Sc3Ni4Ge4 (space group Immm), (001) surface, no spin by DFT-r2SCAN => surface energy 1.57 J/m^2
zinc-blende CdSe (space group F-43m) by DD-r²SCANH with spin-orbit coupling => difference between the lowest direct and fundamental band gaps (E_dir − E_g) in DD-r2SCANH 0.00 eV
SrCo2Ga3 (space group Cmcm), (010) surface by DFT-r2SCAN => surface energy 1.31 J/m^2
WRb2O4 (space group C2/m) by DFT-r2SCAN => electronic dielectric constant 2.54, wavenumber of the softest optical phonon 38 1/cm, highest Γ-point phonon frequency including LO–TO splitting 938 1/cm
CrBaP2O7 (space group P-1) by r²SCAN+U => calculated density 4.15 g/cc, E_compound − E_competing phases 1 meV per atom
CdMgSeS (space group P3m1) by Boltzmann equation in r²SCAN => r2SCAN BTE coherent share of κ_lat at 300 K 0.70 %, lattice thermal conductivity anisotropy ratio κ_max/κ_min at 300 K (BTE, r2SCAN) 1.42, κ_lat along the lowest-conductivity axis (T = 300 K, r²SCAN) 7.53 W/m·K, mean relative phonon linewidth at 300 K (BTE, r2SCAN) 1.31 %, directionally averaged lattice thermal conductivity κ_L at 300 K from the r2SCAN phonon BTE 9.64 W/m·K
MgAg2SiTe4 (space group I-4) by r²SCAN+rVV10 => average volume per atom 30.7 Å³/atom
Mg7Pd2Ga2 (space group C2/m) by DFT-r2SCAN => formation energy -0.39 eV atom⁻¹
inverse perovskite Sr3GeO (space group Pnma) by DFT-r2SCAN => calculated E_P at the smallest direct gap 2.45 eV
WTi7N8 (space group Fm-3m) by r²SCAN+DMFT at 600 K with no U on the anions => optical spectral weight ratio SW_DMFT/SW_band (0.5 eV cutoff) 86 %, visible light transmittance of a 10 nm metal film (DMFT) 58 %, DMFT solar absorptance of a flat surface 23.1 %, DMFT absorption coefficient at 5000 nm 59.8 per μm, R(5000 nm) from DMFT 94 %, energy gap of the paramagnetic phase in the DMFT optical-response calculation 0.0 eV
Sc5SiSe4 (space group I4/m) by DFT-r2SCAN => bulk modulus K 83 GPa
Ba2FeUO6 (space group Fm-3m) by Boltzmann equation in r²SCAN+U (remark: without scattering by spins) => κ_L,max/κ_L,min at 300 K from the r²SCAN+U phonon BTE 1.00, smallest principal value of the lattice thermal conductivity tensor at 300 K from the Boltzmann transport equation with r²SCAN+U 5.16 W/m·K, r2SCAN+U direction-averaged lattice thermal conductivity κ_L at 300 K 5.16 W/m·K
scheelite-type ReKO4 by DFT-r2SCAN => rigidity modulus 14 GPa, E 35 GPa
NaSH (space group P21/m) by DFT-r2SCAN => calculated density 1.83 g/cc, E_compound − E_competing phases -90 meV per atom, energy of cohesion 2.93 eV atom⁻¹; vs measured: NaSH (rhombohedral, R-3m): density 1.79 g/cm³
Sn8Te7Se (space group R3m) by r²SCAN+rVV10 => formation energy -0.30 eV atom⁻¹
double perovskite WNiBa2O6 by Boltzmann equation in r²SCAN+U (remark: without scattering by spins) => κ_L,max/κ_L,min at 300 K from the r²SCAN+U phonon BTE 1.00, smallest principal value of the lattice thermal conductivity tensor at 300 K from the Boltzmann transport equation with r²SCAN+U 6.21 W/m·K, Tr(κ_ph)/3 at 300 K from the phonon Boltzmann equation at the r2SCAN+U level 6.21 W/m·K, mean phonon thermal conductivity κ_ph at 300 K and 20 nm grain size calculated using r2SCAN with a Hubbard U correction 2.95 W/m·K
ZnTi3B4 (space group Pmmm), (001) surface by DFT-r2SCAN => surface energy 2.10 J/m^2
Al2S3 (space group R-3c) by r²SCAN+rVV10 => calculated density 2.91 g/cc, E_compound − E_competing phases 28 meV per atom, energy of cohesion 4.58 eV atom⁻¹; vs measured: density 2.36 g/cm³ (γ); Al2S3 (P61): cohesive energy 4.59 eV per atom (heats of formation)
Mg7SiN6 (space group Ibam) by DFT-r2SCAN => calculated density 2.96 g/cc, E_compound − E_competing phases 83 meV per atom, energy of cohesion 4.21 eV atom⁻¹
stannite InZn2CuSe4 by HSE06+D3 => calculated direct gap E_g^dir 1.59 eV, calculated density 5.65 g/cc, E_compound − E_competing phases 4 meV per atom
NiAs2O4 (space group P4_2/mbc) by r²SCAN+U => r2SCAN+U BTE phonon MFP at 50% thermal conductivity accumulation at 300 K 53.8 nm, r2SCAN+U BTE 4ph share of heat-carrying phonon scattering at T = 300 K 12.0 %
Rb4P2Se9 (space group C2/c), (021) surface by r²SCAN+rVV10 => surface energy 0.26 J/m^2
ZnAg2GeTeS3 (space group Cm) by DFT-r2SCAN => formation energy -0.37 eV atom⁻¹
Bi2Te3-type In2Te3 (space group R-3m) by G₀W₀@r²SCAN => quasiparticle band narrowing at the Fermi energy (G₀W₀ on top of r²SCAN) -5 %, occupied quasiparticle bandwidth from one-shot GW on r2SCAN 6.41 eV, G0W0 quasiparticle weight at the Fermi level (r2SCAN starting point) 0.705